{"formula": "(2×1) Si(100) with H on every dimer atom, one each, plus 2.5 adsorbed HF per nm²", "case": "1.18 nm² cell", "xc": "r2SCAN+rVV10", "remark": "a rebuilt layer, which a real surface needn't reach; this method missed its lab check on level shifts", "valence band maximum of the slab's upper half relative to vacuum [eV]": -5.64, "LUMO energy of the top half of the slab with respect to the vacuum level [eV]": -4.04}
{"formula": "initially bare GaN(10-10), after replacing 1.0 N per nm² by 3 F each", "case": "0.99 nm² cell", "xc": "HSE06//r2SCAN+rVV10", "valence band maximum of the slab's upper half relative to vacuum [eV]": -7.69, "LUMO energy of the top half of the slab with respect to the vacuum level [eV]": -4.72}
{"formula": "AlN(101̄0) with OH singly capping each uppermost Al and H singly capping each uppermost N, 2.2 OH per nm² of which are substituted by Br", "case": "0.93 nm² cell", "xc": "HSE06//r2SCAN+rVV10", "remark": "the starting surface has a lower form", "valence band maximum of the slab's upper half relative to vacuum [eV]": -8.01, "LUMO energy of the top half of the slab with respect to the vacuum level [eV]": -2.27}
{"formula": "initially bare 4H-SiC(11-20), after adsorbing 11.2 HF per nm²", "case": "1.07 nm² cell", "xc": "HSE06//r2SCAN+rVV10", "remark": "a rebuilt layer, which a real surface needn't reach; r2SCAN+rVV10 missed its lab check on level shifts", "valence band maximum of the slab's upper half relative to vacuum [eV]": -7.81, "LUMO energy of the top half of the slab with respect to the vacuum level [eV]": -3.70}
{"formula": "reconstructed fluorinated β-Ga₂O₃(010) surface exposing terminal and bridging F, following replacement of 2.2 O per nm² with 2 F each", "case": "1.37 nm² cell", "xc": "HSE06//r2SCAN+rVV10", "remark": "a rebuilt layer, which a real surface needn't reach", "valence band maximum of the slab's upper half relative to vacuum [eV]": -9.70}
{"formula": "α-quartz SiO2(10-10) with 7.6 vicinal silanols per nm², after adsorbing 4.6 HF per nm²", "case": "1.31 nm² cell", "xc": "r2SCAN+rVV10", "valence band maximum of the slab's upper half relative to vacuum [eV]": -8.40, "LUMO energy of the top half of the slab with respect to the vacuum level [eV]": -1.66}
{"formula": "tetragonal SrTiO₃(001) with a SrO top layer, initially bare, after 9.9 HCl per nm² are adsorbed", "case": "1.21 nm² cell", "xc": "HSE06//r2SCAN+rVV10", "remark": "a rebuilt layer, which a real surface needn't reach", "valence band maximum of the slab's upper half relative to vacuum [eV]": -8.82, "LUMO energy of the top half of the slab with respect to the vacuum level [eV]": -4.92}